Simulation summary

According to DFT (r2SCAN), Ge1 N1 Th1 (P2_1/m, monoclinic) has an interband ε2 (3 eV) of 11 and an interband ε2 (5 eV) of 11.
At the DFT (r2SCAN) level, Au8 Bi1 Sr3 (R3m, rhombohedral) shows an interband ε2 (0.5 eV) of 65, an interband ε2 (0.75 eV) of 75, an interband ε2 (1 eV) of 61, an interband ε2 (1.25 eV) of 35, an interband ε2 (1.5 eV) of 29 and an interband ε2 (2 eV) of 18.
At the DFT (r2SCAN) level, Co3Zn2 (R-3m) shows an interband ε2 (0.5 eV) of 64, an interband ε2 (0.75 eV) of 49, an interband ε2 (1 eV) of 54, an interband ε2 (1.25 eV) of 45, an interband ε2 (1.5 eV) of 39 and an interband ε2 (2 eV) of 27.
According to DFT (r2SCAN), Al1 La1 Mg2 Pt4 (R-3m, rhombohedral) has an interband ε2 (3 eV) of 9.2 and an interband ε2 (5 eV) of 6.1.
At the DFT (r2SCAN) level, Y4RhPd2 (R-3m) shows an interband ε2 (0.5 eV) of 60, an interband ε2 (0.75 eV) of 57, an interband ε2 (1 eV) of 34, an interband ε2 (1.25 eV) of 19, an interband ε2 (1.5 eV) of 14 and an interband ε2 (2 eV) of 11.
According to DFT (r2SCAN), Ba1 Pt2 Si2 (C2/c, monoclinic) has an interband ε2 (3 eV) of 9.9 and an interband ε2 (5 eV) of 6.4.
At the DFT (r2SCAN) level, S2 Sc6 Se3 Sn1 (C2/m, monoclinic) shows an interband ε2 (0.5 eV) of 78, an interband ε2 (0.75 eV) of 29, an interband ε2 (1 eV) of 20, an interband ε2 (1.25 eV) of 14, an interband ε2 (1.5 eV) of 11 and an interband ε2 (2 eV) of 9.2.
At the DFT (r2SCAN) level, N8 Ti7 V1 (Fm-3m, cubic) shows an interband ε2 (3 eV) of 3.0 and an interband ε2 (5 eV) of 6.7.
According to DFT (r2SCAN), Sc4BS3 (Cmmm) has an interband ε2 (3 eV) of 5.4 and an interband ε2 (5 eV) of 5.8.
At the DFT (r2SCAN) level, In2 Sc1 Zr5 (Pbam, orthorhombic) shows an interband ε2 (3 eV) of 13 and an interband ε2 (5 eV) of 5.5.
At the DFT (r2SCAN) level, Ag3 Ca1 Y2 (P4/mmm, tetragonal) shows an interband ε2 (3 eV) of 5.8 and an interband ε2 (5 eV) of 4.2.
At the DFT (r2SCAN) level, Pd6SnTeS (I4mm) shows an interband ε2 (3 eV) of 7.0 and an interband ε2 (5 eV) of 5.2.
At the DFT (r2SCAN) level, As1 Pd1 Tm1 (Pnma, orthorhombic) shows an interband ε2 (3 eV) of 15 and an interband ε2 (5 eV) of 8.4.
At the r2SCAN+rVV10 level, Ba1 Ru2 Sb2 (I4/mmm, tetragonal) shows an interband ε2 (3 eV) of 7.7 and an interband ε2 (5 eV) of 8.5.
At the DFT (r2SCAN) level, Zr2Ir4GaSi3 (P-4m2) shows an interband ε2 (0.5 eV) of 47, an interband ε2 (0.75 eV) of 33, an interband ε2 (1 eV) of 19, an interband ε2 (1.25 eV) of 19, an interband ε2 (1.5 eV) of 21 and an interband ε2 (2 eV) of 16.
At the DFT (r2SCAN) level, ScAg2Si2 (I4/mmm) shows an interband ε2 (0.5 eV) of 26, an interband ε2 (0.75 eV) of 58, an interband ε2 (1 eV) of 29, an interband ε2 (1.25 eV) of 14, an interband ε2 (1.5 eV) of 16 and an interband ε2 (2 eV) of 19.
According to DFT (r2SCAN), Ag12 Al1 Sn3 (P4/mmm, tetragonal) has an interband ε2 (0.5 eV) of 72, an interband ε2 (0.75 eV) of 36, an interband ε2 (1 eV) of 26, an interband ε2 (1.25 eV) of 23, an interband ε2 (1.5 eV) of 15 and an interband ε2 (2 eV) of 5.6.
At the DFT (r2SCAN) level, Ge3 Pt2 Y1 (C2/m, monoclinic) shows an interband ε2 (0.5 eV) of 56, an interband ε2 (0.75 eV) of 40, an interband ε2 (1 eV) of 35, an interband ε2 (1.25 eV) of 29, an interband ε2 (1.5 eV) of 28 and an interband ε2 (2 eV) of 24.
According to DFT (r2SCAN), CaYAu4Zn2 (P4/mmm) has an interband ε2 (0.5 eV) of 101, an interband ε2 (0.75 eV) of 55, an interband ε2 (1 eV) of 42, an interband ε2 (1.25 eV) of 27, an interband ε2 (1.5 eV) of 14 and an interband ε2 (2 eV) of 6.5.
At the DFT (r2SCAN) level, Ba1 Bi2 O5 (Cmcm, orthorhombic) shows an interband ε2 (3 eV) of 2.6 and an interband ε2 (5 eV) of 2.3.
According to DFT (r2SCAN), Ca2 Si3 (Cmcm, orthorhombic) has an interband ε2 (3 eV) of 12 and an interband ε2 (5 eV) of 7.1.
At the DFT (r2SCAN) level, Cr1 Ga1 Mn2 (P4/mmm, tetragonal) shows an interband ε2 (3 eV) of 15 and an interband ε2 (5 eV) of 8.7.
At the r2SCAN+rVV10 level, Sc3SbTe2 (C2/c) shows an interband ε2 (0.5 eV) of 17, an interband ε2 (0.75 eV) of 5.2, an interband ε2 (1 eV) of 3.4, an interband ε2 (1.25 eV) of 3.9, an interband ε2 (1.5 eV) of 4.9 and an interband ε2 (2 eV) of 6.2.
At the DFT (r2SCAN) level, Co1 Fe1 Sc1 Zr1 (F-43m, cubic) shows an interband ε2 (3 eV) of 19 and an interband ε2 (5 eV) of 12.